formula; case; functional; remark; log10 k_uni (k_uni in s⁻¹, summed over all one-step decomposition channels) at 100 °C; log10 k_uni (k_uni in s⁻¹, summed over all one-step decomposition channels) at 200 °C; log10 k_uni (k_uni in s⁻¹, summed over all one-step decomposition channels) at 300 °C; log10 k_uni (k_uni in s⁻¹, summed over all one-step decomposition channels) at 400 °C; temperature at which the total single-step unimolecular decomposition rate constant reaches 0.01 s⁻¹ [°C]
gaseous Zn(C2H5)2; 10 Pa in 100 Pa of N2; unimolecular rate theory on ωB97M-V//PBE0-D3(BJ); "this method missed its lab check on main-group rates; faster routes may be missing"; -14.2; -8.5; -4.7; -1.7; 390